Gd-site Lu (Lu(Gd)) (site 1 of 2) in cubic gadolinium oxide (1 in every 16 substituted) was studied in r2SCAN, where its total spin moment per cell equals 105 μB and its largest single-site spin moment (m_max) equals 6.918 μB.
O-site H (H(O)) (2-fold site) in Rb₃NaW₂O₈ (P3̄m1) (1 in every 16 substituted) was studied in r2SCAN+D3(BJ)-ATM, where its total spin moment per cell equals 1 μB and its largest single-site spin moment (m_max) equals 0.262 μB.
Li-site Na (Na(Li)) (site 2 of 2) in Li₂CoSnS₄ (Pc) (1 in every 8 substituted) was studied in N12, where its total spin moment per cell equals 12 μB and its largest single-site spin moment (m_max) equals 2.193 μB.
Within PBEsol, neutral interstitial H (Hᵢ) in Cs₂LiMnH₆ (P3̄) (30-atom simulation cell) is found to have a total spin moment per cell of 4.999 μB and a largest single-site spin moment (m_max) of 2.047 μB.
Within r2SCAN+D3(BJ), O-site P (P(O)) (site 1 of 3) in USeO₅ (P2₁/m) (1 in every 20 substituted) is found to have a total spin moment per cell of 1 μB and a largest single-site spin moment (m_max) of 0.338 μB.
Pb-site Cu (Cu(Pb)) (site 2 of 2) in Pb₃O₄ (red lead) (Pbam) (1 in every 12 substituted) was studied in LDA (remark: doubtful: the run may have ended in a false, metastable or unconverged electronic or spin state), where its total spin moment per cell equals 0.000 μB and its largest single-site spin moment (m_max) equals 0.000 μB.
A neutral missing Bi atom (v(Bi)) in K₄CdBi₂ (R3̄m) (28-atom simulation cell) was studied in r2SCAN+D4 (remark: doubtful), where its total spin moment per cell equals 0.129 μB and its largest single-site spin moment (m_max) equals 0.004 μB.
Cu-site Mn (Mn(Cu)) in stannite copper cadmium tin selenide (I4̄2m) (25% Mn substitution) was studied in LDA (remark: doubtful: the moment doesn't fit the electron count, so bands are partly filled on this k-mesh), where its total spin moment per cell equals 4.126 μB and its largest single-site spin moment (m_max) equals 3.643 μB.
A neutral Al vacancy in InGa3AlN5 (Imm2) (50-atom cell) was studied in r2SCAN, where its total spin moment per cell equals 3 μB and its largest single-site spin moment (m_max) equals 0.602 μB.
N substituting for O (3-fold site) in ZnIn2TiO6 (R3) (1 in 24) was studied in r2SCAN, where its total spin moment per cell equals 1 μB and its largest single-site spin moment (m_max) equals 0.661 μB.
Within r2SCAN+D3(BJ), O-site Cl (Cl(O)) (site 4 of 6) in VO₃ (C2/m) (1 in every 24 substituted) is found to have a total spin moment per cell of 5 μB and a largest single-site spin moment (m_max) of 0.832 μB.
Within r2SCAN, Sb substituting for Hf in Rb2Ag2HfS4 (C222) (1 in 4) is found to have a total spin moment per cell of 1 μB and a largest single-site spin moment (m_max) of 0.161 μB.
A neutral missing Al atom (v(Al)) (site 1 of 3) in Al₆PAs₅ (C2) (48-atom simulation cell) was studied in LDA (remark: doubtful: the moment doesn't fit the electron count, so bands are partly filled on this k-mesh), where its total spin moment per cell equals 2.482 μB and its largest single-site spin moment (m_max) equals 0.490 μB.
Within r2SCAN+rVV10, Ba₆Ni₂SiO₇ (P1) (dopants close together) is found to have a total spin moment per cell of 6 μB and a largest single-site spin moment (m_max) of 1.438 μB.
A neutral missing Cu atom (v(Cu)) in a sheet of CuAlTe₂ (copper aluminum ditelluride) (36-atom simulation cell) was studied in r2SCAN (remark: doubtful), where its total spin moment per cell equals 1 μB.
Ba-site Rb (Rb(Ba)) in BaLa₂S₄ (I4̄2d) (1 in every 4 substituted) was studied in r2SCAN, where its total spin moment per cell equals 0.951 μB and its largest single-site spin moment (m_max) equals 0.086 μB.
Ga-site Pb (Pb(Ga)) (site 1 of 2) in MnGa₂S₂Se₂ (C2) (1 in every 10 substituted) was studied in r2SCAN+rVV10, where its total spin moment per cell equals 24 μB and its largest single-site spin moment (m_max) equals 4.386 μB.
Mg-site Na (Na(Mg)) in pseudobrookite magnesium dititanate (1 in every 6 substituted) was studied in MS1, where its total spin moment per cell equals 0.999 μB and its largest single-site spin moment (m_max) equals 0.105 μB.
Within vdW-DF-cx, a neutral missing H atom (v(H)) in Mg₂RuH₆ (Fm3̄m) (72-atom simulation cell) is found to have a total spin moment per cell of 1 μB and a largest single-site spin moment (m_max) of 0.328 μB.
Within PBEsol, Br-site S (S(Br)) (next to 2 Th) in a sheet of SrThBr₆ (1 in every 24 substituted) is found to have a total spin moment per cell of 1 μB and a largest single-site spin moment (m_max) of 0.575 μB.
Within HSE06, Al-site Co (Co(Al)) in gamma titanium aluminide (1 in every 16 substituted) is found to have a total spin moment per cell of 0.077 μB and a largest single-site spin moment (m_max) of 1.876 μB.
Within r2SCAN+D3(BJ), Bi-site Cd (Cd(Bi)) (site 2 of 2) in CaBi₂ZrO₆ (R3) (1 in every 8 substituted) is found to have a total spin moment per cell of 1 μB and a largest single-site spin moment (m_max) of 0.083 μB.
Within r2SCAN, neutral interstitial Sr (Srᵢ) in Sr₃Gd₄O₉ (R3) (32-atom simulation cell) is found to have a total spin moment per cell of 58 μB and a largest single-site spin moment (m_max) of 6.977 μB.
Within r2SCAN, Ba-site La (La(Ba)) (site 3 of 3) in Ba₃Y₄O₉ (R3) (11.1% La substitution) is found to have a total spin moment per cell of 1 μB and a largest single-site spin moment (m_max) of 0.071 μB.
Within r2SCAN, In substituting for Si in Hf2TiSiO8 (I-4m2) (1 in 4) is found to have a total spin moment per cell of 1 μB and a largest single-site spin moment (m_max) of 0.107 μB.
A neutral missing Si atom (v(Si)) in GeSiO₄ (P4̄2₁m) (24-atom simulation cell) was studied in PBEsol (remark: doubtful: the moment doesn't fit the electron count, so bands are partly filled on this k-mesh), where its total spin moment per cell equals 3.655 μB and its largest single-site spin moment (m_max) equals 0.361 μB.
Neutral antisite As on the Al sublattice (As(Al)) (site 1 of 3) in Ga₄Al₃As₆Sb (Cm) (56-atom simulation cell) was studied in r2SCAN, where its total spin moment per cell equals 0.063 μB and its largest single-site spin moment (m_max) equals 0.009 μB.
Neutral H in an interstitial position (Hᵢ) in GeSi₁₁ (R3) (48-atom simulation cell) was studied in r2SCAN (remark: doubtful: the moment doesn't fit the electron count, so bands are partly filled on this k-mesh), where its total spin moment per cell equals 0.725 μB and its largest single-site spin moment (m_max) equals 0.034 μB.
Within BEEF-vdW, Ta substituting for Mo in a sheet of MgTeMoO6 (1 in 4) is found to have a total spin moment per cell of 1 μB and a largest single-site spin moment (m_max) of 0.195 μB.
Se-site Bi (Bi(Se)) in CuGa₂AsSe₂ (I4̄m2) (1 in every 10 substituted) was studied in r2SCAN+D4, where its total spin moment per cell equals 0.997 μB and its largest single-site spin moment (m_max) equals 0.181 μB.
Within PBEsol, O-site S (S(O)) in RbGdO₂ (R3̄m) (1 in every 14 substituted) is found to have a total spin moment per cell of 49 μB and a largest single-site spin moment (m_max) of 6.856 μB.
Within PBEsol, Si-site Mn (Mn(Si)) in wurtzstannite copper zinc silicon selenide (1 in every 4 substituted) is found to have a total spin moment per cell of 3 μB and a largest single-site spin moment (m_max) of 3.344 μB.